| Compound | System | Functional | Average distance between the defect O atom and 2 neighboring B atoms [angstrom] | net integrated spin magnetization [μ_B] |
|---|---|---|---|---|
| h-BN | (O_N + V_B) complex, C_2v-symmetric defect with net charge 0, using the measured cell parameters | DFT-r2SCAN | 1.388 | 2 |